lanthanum telluride (La$_{8}$Te) (space group P$\bar{6}$2m) (applied [11$\bar{2}$0]–[1$\bar{1}$00] shear of +3%) was studied in PBEsol, where its density of states within about 0.2 eV of the Fermi level equals 1.486 states/eV per atom, its energy relative to the unstrained cell equals 1.212 meV/atom and its shear stress equals 0.378 GPa. Within PBE, tetragonal barium peroxide (applied [001]–[100] shear of +3.6%) is found to have a static dielectric constant of 18.6. In the lab, unstrained BaO2 (I4/mmm) shows a static permittivity of 10.7 (298 K, at 2 MHz). Within PBEsol, ordered Sn$_{0.5}$Si$_{0.5}$O$_{2}$ (space group F$\bar{4}$3m) is found to have a formation energy of -2.02 eV per atom. Within HSE06@PBE, strontium calcium zirconium oxide (SrCaZr$_{2}$O$_{6}$) (space group I$\bar{4}$2m) (+2% [001] uniaxial strain) is found to have a calculated smallest direct gap of 5.665 eV.